With r2SCAN+rVV10, we obtain for Al_Se in free-standing monolayer InSe (remark: such values missed their lab check) a transition level above valence band (0/-1) of 1.40 eV, a transition level below conduction band (0/-1) of 0.67 eV and a transition level relative to the vacuum level (0/-1) of -4.87 eV. With HSE06, we obtain for a tungsten interstitial (W_i) in cubic scandium sesquioxide (remark: a lower state may be missing; spin-orbit coupling matters here, and is left out; less sure for a partly filled d or f shell; an unsure finite-size correction; the host's gap may be too narrow; this method missed its lab check) a transition level above valence band (+6/+5) of 1.65 eV and a transition level below conduction band (+6/+5) of 4.06 eV. With G₀W₀@r2SCAN + r2SCAN+rVV10 relaxation energies, we obtain for an oxygen interstitial (O_i) in MgZnSe2 (space group P-4m2, #115) (alloy with ordered site occupancies) (remark: a lower state may be missing; the host's gap may be too narrow; not converged with the cell's size; not checked against measurements) a transition level above valence band (+1/0) of 0.27 eV and a transition level above valence band (0/-2) of 2.19 eV. Calculations on Si on Al's site next to Zn on Al's site in wurtzite AlN (space group P63mc) (in its lowest form at each charge) with HSE06 (remark: not checked against measurements) yield a transition level above valence band (+1/0) of 0.44 eV, a pressure coefficient of the transition level's height above the valence band (+1/0) of -2 meV/GPa and a pressure coefficient of the transition level's depth below the conduction band (+1/0) of 46 meV/GPa. With HSE06, we obtain for I on As's site in cubic BAs (space group F-43m) a transition level above valence band (+2/+1) of 0.97 eV, a transition level below conduction band (+2/+1) of 0.86 eV, a transition level above valence band (+1/0) of 1.49 eV and a transition level below conduction band (+1/0) of 0.34 eV. Calculations on Sc on Hf's site next to interstitial H in HfZrO4 (space group Pc) (net spin 0 μB at charge 0 and 1 μB at charge -1) with HSE06 (remark: one charge is never the lowest (negative U); the host itself traps this carrier about as well) yield a transition level above valence band (0/-1) of 5.43 eV and a transition level below conduction band (0/-1) of 0.19 eV. With r2SCAN, we obtain for a native carbon interstitial complexed with phosphorus at the carbon position (C_i–P_C) in 4H-carborundum (space group P6_3mc, #186) (hexagonal C site, spin moment 1 μB in charge state 0 and 0 μB in charge state -1) (remark: this method missed its lab check) a transition level above valence band (0/-1) of 1.92 eV and a transition level below conduction band (0/-1) of 0.69 eV. Calculations on Sb_Se defect in a free-standing 1T-SnSe2 monolayer with dielectric-dependent range-separated hybrid r2SCAN (remark: a shallow level, mostly set by the cell's size; depends on the cell's size; one charge is never the lowest (negative U); such values missed their lab check) yield a transition level above valence band (+1/0) of 1.62 eV, a transition level below conduction band (+1/0) of 0.74 eV and a transition level relative to the vacuum level (+1/0) of -5.43 eV. With HSE06, we obtain for a Tc dopant on a Ga site in zinc blende GaAs (net spin moment: 1 μB for charge +1, 0 μB for charge 0) a transition level above valence band (+1/0) of 0.13 eV and a transition level below conduction band (+1/0) of 1.22 eV. Calculations on germanium at the lanthanum position complexed with aluminum at the lanthanum position (Ge_La–Al_La) in hexagonal lanthanum sesquioxide (space group P-3m1, #164) (lowest-energy configuration for each charge state) with r2SCAN (remark: its two charges lie on unlike sites or axes; not checked against measurements) yield a transition level above valence band (-1/-3) of 3.75 eV. Calculations on iron at the yttrium position (Fe_Y) in C-type yttrium sesquioxide (at the 8a Wyckoff position with 6 O nearest neighbours, average distance 2.28 Å) with DD-RSH-CAM (remark: less sure for a partly filled d or f shell; a charge may not be stable; the carriers may be the host's own; the host's gap may be too wide; this method missed its lab check) yield a transition level above valence band (-1/-2) of 6.93 eV and a transition level below conduction band (-1/-2) of 0.15 eV. With HISS, we obtain for a hydrogen interstitial complexed with tantalum at the hafnium position (H_i–Ta_Hf) in m-hafnium(IV) oxide (total magnetic moment 0 μB for q = 0 and 1 μB for q = -1) (remark: this method missed its lab check) a transition level above valence band (0/-1) of 5.56 eV and a transition level below conduction band (0/-1) of 1.02 eV.